adsorbate-free Cu(111) surface, ordered monolayer of the phosphonic acid C8H19O3P (R-PO(OH)2 → RPO3H* + ½ H2, R = octyl), grafting density 3.64 molecules/nm², 1 per simulation cell / r2SCAN+rVV10 on rev-vdW-DF2 geometries (remark: not checked against measurements) / average reaction energy per adsorbate (uncoated surface and gas as reference, negative = favourable): -2.23 eV / bare-surface work function Φ0: 4.95 eV